Simulation summary

Compound	Case	Method	Height of S above the clean surface's top atoms [Å]	Displacement of S from the lattice site [Å]	Distance from S to the nearest Si [Å]	Bader charge of S [e]	Largest displacement of a host atom [Å]
S substituting for one Ti atom 4.6 Å beneath the Si/Ti-terminated (131) surface of C54 TiSi2	a < b < c setting, S relaxes off-site	rev-vdW-DF2	-4.31	0.95	2.18	-1.30	0.39